First-principles data

Task: estimate the SevenNet-l3i5+D3(BJ) (machine-learned potential) result for Mg2SrI6 (No. 12) (remark: without LO-TO splitting).
Answer: maximum zone-center phonon frequency (no LO-TO splitting) 213 1/cm

Task: estimate the HSE06 result for substitutional Sn on the S site in stannite ZnCu2GeS4 (No. 121) (12.5% Sn substitution) (remark: doubtful: the cell isn't fully relaxed).
Answer: theoretical largest energy gap near the Fermi level 0.291 eV and theoretical E_gap (HOMO-LUMO) 0.291 eV
Experimentally, undoped ZnCu2GeS4 (stannite, I-42m) has a band gap of 2.25 eV (300 K, direct).

Task: estimate the HSE12 result for a neutral missing Te atom (next to 2 Hg and 2 Zn) in Zn3Hg3Se4Te2 (No. 8) (supercell of 36 atoms).
Answer: theoretical largest energy gap near the Fermi level 1.929 eV and theoretical E_gap (HOMO-LUMO) 1.929 eV

Task: estimate the r²SCAN+rVV10 result for Cu2MgCaP2 (No. 164).
Answer: average DOS within approximately ±0.4 eV of the Fermi level 0.079 states/eV per atom